Calculated properties

Pt(111) with 3.7 F/nm² on the terrace, etch step *PtF + *F → PtF2(g) (the Pt is an adatom, and takes F from the terrace), lateral cell area of 1.07 nm² by r2SCAN+rVV10 (remark: its electronic state is in doubt) → zero-point correction to the activation barrier -0.01 eV
a-SiO2 (4.1 OH/nm²), reaction O-[C3H9Si]* + InMe3 → O-InMe2* + [C3H9Si]Me (InMe3 = trimethylindium) at a full inhibitor layer of (dimethylamino)trimethylsilane (bound by SiMe3(NMe2) + H* → SiC3H9* + C2H7N; 2.8 per nm²), less one molecule per cell,, surface cell area 1.45 nm², p = 10 Pa by transition-state theory on ωB97M-V//r2SCAN+rVV10 (remark: not checked against measurements; one patch of a glass that a learned potential made; the slab has a lower form; with estimated vibrations) → base-10 logarithm of the per-site net rate in s⁻¹ at 150 °C, assuming no competing reactions -19.3, base-10 logarithm of the per-site net rate in s⁻¹ at 250 °C, assuming no competing reactions -16.0, base-10 logarithm of the per-site net rate in s⁻¹ at 350 °C, assuming no competing reactions -13.7
β-Si3N4(0001) with 6.0 NH2 and 6.0 NH per nm², reaction N-H* + SiH2Cl2 → N-SiH2Cl* + HCl (first ligand exchange), 1.50 nm² cell by r2SCAN+rVV10 (remark: this method missed its lab check on barriers; the saddle may be that of another motion) → activation barrier relative to the adsorbed state 0.35 eV, apparent activation energy (TS relative to the separated reactants) -0.20 eV, Ea,rev (from adsorbed products) 0.46 eV, energetic span of the reaction path, desorption included (largest rise from any state to a later one) 0.72 eV
beta-gallium oxide [No. 12], arsenic on the oxygen site (As_O), defect charge +2, S = 1/2, O position (3 × Ga, d_avg = 1.91 Å), ~C1 point symmetry by HSE06 (remark: this charge is never the stable one) → total spin-up minus spin-down population of the As atoms 0.56 electrons, total spin-up minus spin-down population of the Ga atoms 0.11 electrons, total spin-up minus spin-down population of the O atoms 0.33 electrons
wurtzite GaN containing 33.3 at.% indium relative to total cations, (0001) film, in-plane biaxial strain +1%, a single quasi-random Ga32In16N48 configuration, best (lowest) unconstrained path found for reversing P in 48 f.u. by r2SCAN (remark: not checked against measurements) → activation barrier for ferroelectric switching 97.7 meV per formula unit
gas-phase dissociation GaMe3(NCMe) → GaMe3 + MeCN, NCMe: acetonitrile by ωB97M-V//ωB97X-D3(BJ) (remark: not checked against measurements) → 0 K bond dissociation energy 0.43 eV
the reaction SiCl3OCH(CH2N(CH3)2)(CH3)* → dmap* + SiCl3* on Si-terminated NiSi2(111), dmap: 1-dimethylamino-2-propoxide by harmonic transition-state theory on RPBE//rev-vdW-DF2 (remark: a lower path, on which other bonds change too, may exist; only an estimate, as no saddle converged) → log10 of the reverse rate coefficient in s⁻¹ per surface site at 300 °C, for unit coverages of the reacting species -10.2, log₁₀ of the surface reaction probability per collision from the gas phase at 300 °C -27.5
cubic boron nitride, interstitial chlorine diffusion, path: the lowest for long-range travel, charge +1 by r2SCAN (remark: not checked against measurements) → energy barrier to migration with the cell volume changed hydrostatically by -1.5% 2.903 eV, energy barrier to migration with the cell volume changed hydrostatically by +1.5% 2.998 eV, activation energy for migration in the most favorable orientation, (001) biaxial strain of -2% 3.398 eV, activation energy for migration in the most favorable orientation, (001) biaxial strain of +2% 3.124 eV, diffusion barrier for the most favourable orientation under uniaxial [110] loading, strain -1% 2.908 eV, diffusion barrier for the most favourable orientation under uniaxial [110] loading, strain +1% 2.952 eV
(0001)-oriented α-Al2O3 with a hydroxylated surface (15.3 bridging OH sites/nm²), band of the O-H stretch of weakly hydrogen-bonded OH bonded to two Al (one mode per cell) at the reacting site before the step O-HfCl3* + H2O → O-HfCl2(OH)* + HCl (earlier: HfCl4 binds at O-H and loses Cl as HCl), lateral cell size 1.4 nm² by rev-vdW-DF2 (remark: not checked against measurements) → IR band intensity per simulation cell (electric field along the surface normal) 66 km/mol
glassy Ta2O5, reaction Ta-O + H2 → Ta-H + H-O of one molecule with one Ta-O bond, one representative bond, d(Ta–O) = 2.05 Å, forming ∠Ta–O–Ta = 108° and 124°, attacked Ta bound to 6 O, leaving O to 3 Ta by r2SCAN+rVV10 (remark: barely checked against measurements; a learned potential made the glass; probably about 0.2 eV too low, to judge by coupled cluster on molecules; the search is unsure in glasses with a metal; reducing the cations instead may be far more favourable; the attacked bond doesn't fully break; a higher saddle may lie on the way) → transition-state energy relative to the gas-phase molecule and pristine glass 1.87 eV, transition-state energy above the molecule's lowest state beside the bond 1.34 eV
zinc-blende InP [F-43m], interstitial H, charge -1, no free-carrier scattering by r2SCAN + T-matrix and Boltzmann transport (remark: this method missed its lab check on dopants that give free carriers; the defect's scattering is probably a little low; rough, as an atom is too loosely held to be harmonic) → concentration of defects at which the phonon thermal conductivity at 300 K falls by 10% 2.3e+18 cm^-3, concentration of defects at which the phonon thermal conductivity at 300 K falls by 50% 3.3e+19 cm^-3
antipolar orthorhombic Pbca Hf0.5Zr0.5O2 with an yttrium cation fraction of 18.8% and a compensating oxygen-vacancy concentration of 4.69% of O sites, fully relaxed, single Hf13Zr13Y6O61 SQS by r2SCAN+rVV10 (remark: the antipolar phase is strongly distorted; a more distorted form of the stress-free antipolar phase is lower) → shortest pseudocubic lattice parameter 5.099 Å, intermediate edge length of the pseudocubic cell 5.144 Å, pseudocubic long-axis length 5.219 Å
otherwise H-passivated Si(001)-2×1 surface, reaction Si3H8(g) → SiH(SiH3)2* + H* (dissociative adsorption) at the two atoms of one dimer (bare Si and bare Si), 2.36 nm² slab cell by rev-vdW-DF2//r2SCAN+rVV10 (remark: r2SCAN+rVV10 missed its lab check on barriers) → activation barrier relative to the adsorbed state 0.27 eV, apparent activation energy (TS relative to the separated reactants) -0.31 eV, barrier for the reverse reaction 2.18 eV, Ea,overall (largest energy increase from any state to a later one) 0.27 eV
NiAs-type nickel bismuthide, single-crystalline, (10-10) top surface, I ∥ [-12-10], specularity parameter p = 0 at all surfaces by r2SCAN + a Boltzmann size-effect model (remark: not checked against measurements; its bulk resistivity comes from a calculation that missed its lab check) → 295 K resistivity of a 5 nm-thick film 16.1 uOhm cm, 295 K resistivity of a 10 nm-thick film 13.0 uOhm cm, 295 K resistivity of a 20 nm-thick film 11.2 uOhm cm
HfSiO4 [I41/amd], F on O's site next to a vacancy of Hf, in its lowest form at each charge by HSE06 (remark: not checked against measurements) → (-/3-) charge transition level above the VBM 1.93 eV, pressure derivative of the (-1/-3) level position above the valence-band maximum 15 meV/GPa, shift per unit pressure of the (-1/-3) trap depth measured from the conduction band edge, EC − ET 10 meV/GPa
non-crystalline InGaZnO4, O atom (bonded to 2 Ga and 1 Zn; 3.13 Å from the defect) at an O vacancy holding one H (charge +1; as H on metal; the missing O was bonded to 1 Ga and 2 Zn; nearest metals Zn at 1.8 Å, Zn at 2.6 Å, Ga at 3.5 Å, Zn at 3.6 Å and Zn at 3.6 Å) by r2SCAN (remark: not checked against measurements; a learned potential made the glass; includes a lasting rearrangement of the glass; without the cell's charged background, about 0.2 eV higher per unit of positive charge; with the core hole its sign may differ) → initial-state O 1s core-level binding energy shift relative to the O average in the defect-free film -0.10 eV, ΔEB(O 1s, initial state) with respect to the same site in the defect-free cell -0.47 eV